When one impact of a neutral 5 eV H atom on (100) face of MgO with no adsorbed species (incident along the normal, aimed at a point 0.1 Å from the highest Mg atom, on a line that passes 0.10 Å from Mg at the top and 0.09 Å from O 2.1 Å below the top, slab at 0 K, depths below the host's highest atom, negative above it) is calculated with r2SCAN molecular dynamics (remark: one trajectory, not a mean), the projectile depth after 12.7 fs is -1.84 Å, the projectile depth after 14.8 fs is -2.43 Å and the projectile depth after 17 fs is -3.02 Å.
We ran r2SCAN molecular dynamics on one impact of a neutral 5 eV Cl atom on free sheet of graphene (incident along the normal, on a line that passes 1.10 Å from C at the top and 1.11 Å from C at the top, slab at 0 K, depths below the host's highest atom, negative above it) (remark: one trajectory, not a mean) and found that its projectile depth after 1.3 fs is -3.27 Å, its projectile depth after 12.2 fs is -2.65 Å, its projectile depth after 24.9 fs is -1.96 Å, its projectile depth after 36.4 fs is -1.57 Å, its projectile depth after 54.5 fs is -1.58 Å and its projectile depth after 80.5 fs is -2.18 Å.
When one impact of a neutral 5 eV O atom on rearranged form of bare β-Si3N4(0001) (incident along the normal, aimed at a point 0.1 Å from the highest Si atom, on a line that passes 0.10 Å from Si 0.6 Å below the top and 1.66 Å from N at the top, slab at 0 K, depths below the host's highest atom, negative above it) is calculated with r2SCAN molecular dynamics (remark: one trajectory, not a mean), the projectile depth after 54.3 fs is -1.05 Å, the projectile depth after 71.3 fs is -0.81 Å, the projectile depth after 102.8 fs is -0.56 Å, the projectile depth after 124.3 fs is -0.63 Å, the projectile depth after 186.3 fs is -0.72 Å and the projectile depth after 228.4 fs is -0.78 Å.
We ran r2SCAN molecular dynamics on one impact of a neutral 5 eV F atom on (100) face of TiN with no adsorbed species (incident along the normal, on a line that passes 1.08 Å from N at the top and 1.12 Å from Ti 0.2 Å below the top, slab at 0 K, depths below the host's highest atom, negative above it) (remark: one trajectory, not a mean) and found that its projectile depth after 1 fs is -2.71 Å, its projectile depth after 7.9 fs is -2.08 Å, its projectile depth after 14.7 fs is -1.45 Å, its projectile depth after 23.2 fs is -0.88 Å, its projectile depth after 26.2 fs is -0.85 Å and its projectile depth after 39 fs is -1.15 Å.
We ran r2SCAN molecular dynamics on one impact of a neutral 25 eV Ar atom on α-quartz SiO₂(0001) with 9.7 geminal silanol groups/nm², dosed with 5.6 HCl/nm² (incident along the normal, on a line that passes 1.41 Å from Cl 2.6 Å above the top and 1.92 Å from H 2.7 Å above the top, slab at 0 K, depths below the host's highest atom, negative above it) (remark: one trajectory, not a mean) and found that its projectile depth after 34 fs is -2.83 Å, its projectile depth after 41.3 fs is -2.28 Å, its projectile depth after 86.8 fs is -0.31 Å, its projectile depth after 234.8 fs is -1.78 Å, its projectile depth after 341.4 fs is -3.65 Å and its projectile depth after 467.9 fs is -6.36 Å.
When one impact of a neutral 25 eV Ar atom on Si0.5Ge0.5(100)-(2×1), with one Cl on each dimer atom (incident along the normal, aimed at a point 0.1 Å from the middle of the widest gap between the top atoms, on a line that passes 1.85 Å from Ge 1.2 Å below the top and 0.23 Å from Ge 2.5 Å below the top, slab at 0 K, at the moment of the greatest force on the projectile) is calculated with r2SCAN molecular dynamics (remark: the slab is thin for this impact; one trajectory, not a mean), the projectile depth d below the host's uppermost atom (d < 0 above it) is 1.09 Å.
We ran r2SCAN molecular dynamics on one impact of a neutral 25 eV Kr atom on surface-fluorinated monoclinic HfO₂(1̄11) (F areal density 18.3 nm⁻²) (incident along the normal, on a line that passes 1.14 Å from F 1.0 Å above the top and 1.30 Å from Hf 0.5 Å below the top, slab at 0 K, depths below the host's highest atom, negative above it) (remark: one trajectory, not a mean) and found that its projectile depth after 1.3 fs is -4.13 Å, its projectile depth after 9.8 fs is -3.48 Å, its projectile depth after 18.4 fs is -2.84 Å, its projectile depth after 27.1 fs is -2.22 Å, its projectile depth after 38.7 fs is -1.52 Å and its projectile depth after 52.8 fs is -0.87 Å.
We ran r2SCAN molecular dynamics on one impact of a neutral 25 eV F atom on F/Si(100)-(2×1) (two F per dimer, one on each atom) (incident along the normal, on a line that passes 1.31 Å from Si 2.5 Å below the top and 0.63 Å from Si 3.9 Å below the top, slab at 0 K, depths below the host's highest atom, negative above it) (remark: the slab is thin for this impact; one trajectory, not a mean) and found that its projectile depth after 23.9 fs is 0.30 Å, its projectile depth after 27.7 fs is 0.93 Å, its projectile depth after 41.4 fs is 2.94 Å, its projectile depth after 58.6 fs is 2.86 Å, its projectile depth after 213.6 fs is 3.59 Å and its projectile depth after 344.8 fs is 2.29 Å.